Compound, Space group, Method, Result
BaMg2Al2, I4/mmm, r²SCAN, field gradient Vzz (Ba) 7.06 ×10²¹ V/m²; field gradient's asymmetry (Ba) 0.00; quadrupole coupling size (Ba) 40.3 MHz; highest NQR line (Ba) 20.1 MHz; field gradient Vzz (Mg) -0.34 ×10²¹ V/m²; field gradient's asymmetry (Mg) 0.00
RaBr2F8, I-4, r²SCAN, nearest neighbours (Br–F) 1.88 Å; nearest neighbours (Ra–F) 2.74 Å
BaAu3P, Cmcm, r²SCAN, states at the Fermi level 0.41 per eV per atom
Cs2HgS2, Pbam, r2SCAN+rVV10, mean Bader charge (Cs) 0.80 e; mean Bader charge (Hg) 0.31 e; mean Bader charge (S) -0.95 e